Within r²SCAN+rVV10 on rescaled r²SCAN geometries, O migration by the interstitial mechanism in V2AlC [P63/mmc] (remark: not checked against measurements) is found to have an energy barrier to diffusion parallel to the (001) plane uncorrected for zero-point vibrations of 2.17 eV and a diffusion barrier in the (001) plane with r2SCAN zero-point correction of 2.14 eV. Within ωB97X-D3(BJ), gaseous SnMe3(NiPr2) (name: (diisopropylamido)trimethyltin) is found to have a Hirshfeld charge on Sn of 0.54 e, a net charge on each methyl ligand from Hirshfeld population analysis of -0.13 e and a stockholder charge on the diisopropylamide ligand of -0.16 e. A Zn atom (bonded to 4 O; 3.39 Å from the defect) at interstitial H (charge -1; as H on metal; nearest metals Ga at 1.6 Å, In at 1.9 Å, Ga at 2.9 Å, In at 3.3 Å and Ga at 3.4 Å) in amorphous In-Ga-Zn oxide (In:Ga:Zn = 2:3:1) was studied in LAK on r²SCAN geometries (remark: such values missed their lab check; a learned potential made the glass; usually not the lowest form at this charge; includes a lasting rearrangement of the glass), where its nuclear quadrupole coupling constant C_Q of ⁶⁷Zn equals 10.1 MHz. The band of the Si-O stretch of OH bonded to Si (mixed with the bend of OH bonded to Si; motion of the slab's own bonds; one mode per cell) at the reacting site after the step O-HfCl3* + H → O-HfCl2* + HCl (earlier: HfCl4 binds at O-H and loses Cl as HCl) on hydroxylated (101) face of α-cristobalite SiO2 with 4.9 OH nm⁻² present as single silanols (computational cell 1.6 nm² in area) was studied in rev-vdW-DF2 (remark: the product may have lower forms), where its mean bond distance of the stretching bonds equals 1.653 angstrom. Ni(CH2CHCH2)2 on Si-terminated NiSi2(111) with 15.6 preadsorbed Si atoms per nm² (slab area 1.15 × 10⁻¹⁴ cm² per cell) was studied in rev-vdW-DF2 (remark: this method missed its lab check on clean surfaces), where its adsorbate binding energy (negative = attractive) equals -1.97 eV and its adsorption energy penalty vs. the clean surface (positive = weaker binding) equals 0.92 eV. A Ga atom (neighbours O at 1.83, 1.85, 1.88 and 1.93 Å; nearest metal Zn at 2.92 Å; 3.78 Å from the defect) at an O vacancy (charge +1; the missing O was bonded to 3 Ga; nearest metals Ga at 1.6 Å, Ga at 2.1 Å, Ga at 2.2 Å, Ga at 3.1 Å and Zn at 3.3 Å) in amorphous Ga-Zn-O with Ga:Zn = 2:1 was studied in r2SCAN (remark: a learned potential made the glass; this form is never the stable one in HSE06), where its N_s↑ − N_s↓ in the atom's PAW sphere equals 0.003 electrons, its atomic p spin population (PAW sphere) equals 0.004 electrons and its d-orbital spin population in the atom's PAW sphere equals 0.001 electrons. Within PBEsol (partly with r²SCAN force constants) + T-matrix and Boltzmann transport, gallium at the beryllium position in α-BeO (direction-averaged, q = -1, n_def = 1e20 cm⁻³, carrier-phonon scattering not included) (remark: the same calculation in r2SCAN missed its lab check on dopants that give free carriers; the defect's scattering is probably a little low) is found to have a 300 K lattice thermal conductivity with phonon MFPs boundary-limited to 20 nm of 37.7 W/m·K, a 300 K lattice thermal conductivity with phonon MFPs boundary-limited to 100 nm of 68.8 W/m·K and a 300 K lattice thermal conductivity with phonon MFPs boundary-limited to 1000 nm of 93.6 W/m·K. Within harmonic transition-state theory on optB88-vdW//rev-vdW-DF2, the dissociation of adsorbed SiI3N(CH3)2 to adsorbed N(CH3)2 and SiI3 on Sc/Si-terminated ScSi(010) (c < a < b setting) (remark: the same calculation in rev-vdW-DF2 missed its lab check on barriers; it probably has a faster way to split; only an estimate, as no saddle converged; a reactant or product has no intact minimum) is found to have a log10 of the reverse rate coefficient in s⁻¹ per surface site at 300 °C, for unit coverages of the reacting species of -9.9.